First-principles data

Within rev-vdW-DF2, a 2D sheet of GeBiSbSe4 (two layers, turned 180°, Se over Se) is found to have a lattice constant a of 4.036 Å, a mean distance to the nearest neighbour of 2.805 Å, a height between the outermost atoms of 24.68 Å and a spacing of the two layers' centres of 14.12 Å.
Within DFT (r2SCAN), GaIn3Te2SeS (P3m1) (1 + 1 superlattice) (remark: doubtful: it includes the strain energy of another functional's geometry) is found to have a formation energy of -0.53 eV/atom.
NbZrTaN3 (P3m1) was studied in PET-OMat-S (machine-learned potential), where its bulk modulus equals 282 GPa.
Within DFT-PBE, Cd2Pb2SSeTe2 (P1) (2 + 2 superlattice) (remark: doubtful: the gap is so narrow that the bands may be crossed or inverted) is found to have a calculated band gap of 0.12 eV.
Within DFT (LDA), a 2D sheet of zirconium disulphide (two layers, turned 180°, S over S) is found to have a calculated band gap of 0.82 eV.
RbLaZr2O6 (Amm2) was studied in DFT-PBEsol, where its hole mass (harmonic mean over directions) equals 1.394 m_e.
NbZrCaBaO6 (Cm) (1 + 1 superlattice) was studied in DFT (r2SCAN) (remark: doubtful), where its density of states within about 0.4 eV of the Fermi level equals 0.211 states/eV per atom.
PdPtSiGe (Pmc2_1) (1 + 1 superlattice) was studied in optB86b-vdW, where its density of states within about 0.4 eV of the Fermi level equals 0.277 states/eV per atom.